With r2SCAN+rVV10, we obtain for an I atom (in H2ISi; bonded to Si, and to Zn of the surface) of reacted SiH2I2 (split into H2ISi (on O and Zn) and I (on Zn)) on clean wz-ZnO(10-10) surface (adsorbate coverage of 0.75 per nm²) (remark: other products may be lower) an I–Si bond length of 2.59 Å, an adsorbate–surface I–Zn bond length of 2.71 Å and a vertical position with respect to the top non-H surface atom prior to adsorption of 2.3 Å.